Computed values

According to PBEsol+D3, ZnCdSi2As4 in I-4 has a C13 of 64.21 GPa, a C33 of 103.3 GPa, a C44 of 48.62 GPa, a Poisson's ratio (Hill) of 0.302, a longitudinal wave speed cL in a polycrystal of 5.080 km/s and a transverse sound velocity vt of the polycrystalline aggregate of 2.703 km/s.
According to PBEsol, SrHSeBr in P63mc, #186 has a C13 of 15.07 GPa, a C33 of 21.21 GPa, a C44 of 11.83 GPa and a Poisson's ratio (Hill) of 0.418.
At the PBEsol level, Al2Se3 in I41md, #109 shows a C13 of 9.99 GPa, a C33 of 41.82 GPa, a C44 of 17.63 GPa, a Poisson's ratio (Hill) of 0.256, a longitudinal wave speed cL in a polycrystal of 3.595 km/s and a transverse sound velocity vt of the polycrystalline aggregate of 2.060 km/s.
At the LDA level, FeCo6Ge in P-6m2 shows a C13 of 142.1 GPa, a C33 of 420.7 GPa, a C44 of 82.30 GPa, a maximum local spin moment of 2.095 μB, a MAE (positive for easy axis) of -0.117 meV atom⁻¹ and a uniaxial magnetocrystalline anisotropy constant Ku (positive for easy axis) of -1.822 MJ/m³.
At the PBEsol level, MgLi2TiS4 in I-42m, #121 shows a C13 of 33.79 GPa, a C33 of 47.05 GPa, a C44 of 14.67 GPa, a Poisson's ratio (Hill) of 0.358, a longitudinal wave speed cL in a polycrystal of 5.243 km/s and a transverse sound velocity vt of the polycrystalline aggregate of 2.464 km/s.
At the r²SCAN level, Ba5As2OTe in P4/mmm shows a C13 of 18.14 GPa, a C33 of 64.20 GPa, a C44 of 16.67 GPa, a Poisson's ratio (Hill) of 0.255, a longitudinal wave speed cL in a polycrystal of 3.617 km/s and a transverse sound velocity vt of the polycrystalline aggregate of 2.073 km/s.
According to r²SCAN, Rb2HCl in P4/mmm, #123 has a C13 of 4.62 GPa, a C33 of 35.92 GPa, a C44 of 5.38 GPa, a Poisson's ratio (Hill) of 0.264, a longitudinal wave speed cL in a polycrystal of 3.183 km/s and a transverse sound velocity vt of the polycrystalline aggregate of 1.801 km/s.
At the PBEsol level, TiCr2Pt9 in P4/mmm, #123 shows a C13 of 202.8 GPa, a C33 of 374.5 GPa, a C44 of 135.9 GPa, a maximum local spin moment of 2.826 μB, a Poisson's ratio (Hill) of 0.311 and a longitudinal wave speed cL in a polycrystal of 4.771 km/s.
At the SG4 level, ZnPbTe2 in P4/mmm shows a C13 of 16.93 GPa, a C33 of 118.2 GPa, a C44 of 12.93 GPa, a Poisson's ratio (Hill) of 0.312, a longitudinal wave speed cL in a polycrystal of 3.205 km/s and a transverse sound velocity vt of the polycrystalline aggregate of 1.677 km/s.
At the PBEsol level, ordered In0.5Al0.5Ni in P4/mmm, #123 shows a C13 of 125.1 GPa, a C33 of 200.6 GPa, a C44 of 83.50 GPa, a Poisson's ratio (Hill) of 0.324, a longitudinal wave speed cL in a polycrystal of 5.362 km/s and a transverse sound velocity vt of the polycrystalline aggregate of 2.735 km/s.
At the PBEsol level, CdSc2O4 in P-42m shows a C13 of 63.29 GPa, a C33 of 84.34 GPa, a C44 of 27.66 GPa and a Poisson's ratio (Hill) of 0.369.
At the r²SCAN level, Gd3Co2Zn in P4/mmm, #123 (in the unit cell of Lu3Co2Zn) shows a C13 of 80.87 GPa, a C33 of 150.4 GPa, a C44 of 47.62 GPa, a maximum local spin moment of 6.965 μB, a Poisson's ratio (Hill) of 0.308 and a longitudinal wave speed cL in a polycrystal of 4.043 km/s.